First-principles data

GGA-PBEsol run on rutile TiO2 supercell (8 formula units) with 2 In substituting for Ti and 2 F for O, lowest arrangement found, stress-free, space group Amm2, the ideal rutile cell's axes a ≤ b, single domain at 0 K and fixed strain (remark: the same calculation in r2SCAN+rVV10 missed its lab check; undoped rutile TiO2 comes out much too soft) finished: mean static permittivity = 55.6, static permittivity along a = 63.0, static permittivity along b = 63.0, static permittivity along c = 40.8
GGA-PBEsol run on anatase TiO2 supercell of 16 formula units with 1 Sc and 1 Ta substituting for Ti, lowest arrangement found, stress-free, space group Pmm2, the ideal anatase cell's axes a ≤ b, single domain at 0 K and fixed strain (remark: the same calculation in r2SCAN+rVV10 missed its lab check) finished: mean static permittivity = 61.0, static permittivity along a = 88.5, static permittivity along b = 68.2, static permittivity along c = 26.3
r2SCAN+rVV10 run on tetragonal P42/nmc Hf0.5Zr0.5O2 with Sr substituting 3.12% of the cation sites and charge-compensating vacancies on 1.56% of the O sites, in-plane lattice fixed to the polar phase's (001) plane at 0% biaxial strain, most stable orientation of this phase, one Zr16Hf15SrO63 special quasirandom structure (remark: this method missed its lab check; the tetragonal cell is distorted, and is tetragonal only on average) finished: mean static permittivity (at fixed strain) = 34.2, static permittivity normal to the film (at fixed strain, with its fourfold axis in the film's plane) = 45.0, lowest principal static permittivity (at fixed strain) = 20.4, middle principal static permittivity (at fixed strain) = 33.4, highest principal static permittivity (at fixed strain) = 48.8
GGA-PBEsol run on coherent rutile TiO2/ZrO2 multilayer with periodic (100) stacking, 5 and 1 cation planes in turn, stress-free, space group P2, the ideal rutile cell's axes, single domain at 0 K and fixed strain (remark: the same calculation in r2SCAN+rVV10 missed its lab check; the rutile cell can't hold a distortion that may lower it; functionals disagree on how polar it is; the cell is polar, so this may be a frozen ferroelectric's response; undoped rutile TiO2 comes out much too soft) finished: mean static permittivity = 113, static permittivity normal to the layers = 102, static permittivity along a = 102, static permittivity along b = 117, static permittivity along c = 121